1. NbSb₂O₇F (#65): SevenNet-0 (machine-learned potential) ΔEf -1.7 eV/atom
2. BiSbMnFeO₆ (#146): LDA (remark: doubtful: it includes the strain energy of another functional's geometry) ΔEf -1.5 eV/atom
3. anatase-type ZrO2 (I41/amd): AM05 (remark: doubtful: it includes the strain energy of another functional's geometry) ΔEf -3.4 eV/atom; vs experiment: ZrO2 (monoclinic, P21/c): formation enthalpy -3.804 eV/atom
4. CuPt-ordered GaAlAs2 (R3m): LDA ΔEf -0.4 eV/atom
5. Cs₂SiAsP (#46): PBEsol ΔEf -0.5 eV/atom
6. RuCuAl4 (I422): rev-vdW-DF2 (remark: doubtful: it includes the strain energy of another functional's geometry) ΔEf -0.3 eV/atom
7. InS (indium monosulfide) (#140): optB86b-vdW ΔEf -0.6 eV/atom; vs experiment: InS (Pnnm): formation enthalpy -33 kcal/mol (298 K)
8. Sb₃Se₈ (#148): revPBE (remark: doubtful: it includes the strain energy of another functional's geometry) ΔEf 0.0 eV/atom
9. Pb5Sn2S4Se3 (Imm2): PET-OMat-S (machine-learned potential) ΔEf -0.5 eV/atom
10. HfZrTi₂O₈ (#1): PBEsol ΔEf -3.4 eV/atom
11. PdNiSi₂ (#26): LDA (remark: doubtful: it includes the strain energy of another functional's geometry) ΔEf -0.6 eV/atom
12. Ti₃Pt₃Ge₂Si (#156): PBE ΔEf -0.9 eV/atom
13. AlCu (P-6m2): PBEsol ΔEf -0.1 eV/atom; vs experiment: AlCu (η2, C2/m): formation enthalpy -39.9 kJ/mol
14. HfSn₃S₈ (#12): PBE (remark: doubtful: it includes the strain energy of another functional's geometry) ΔEf -0.6 eV/atom
15. Al₂InGaTe₃Se (#71): PET-OMat-S (machine-learned potential) ΔEf -0.3 eV/atom
16. Sc₂Ge₂S₅ (#164), free-standing 2D crystal, 1 layer: PET-OMAD-S (machine-learned potential) (remark: doubtful: it includes the strain energy of another functional's geometry) ΔEf -1.2 eV/atom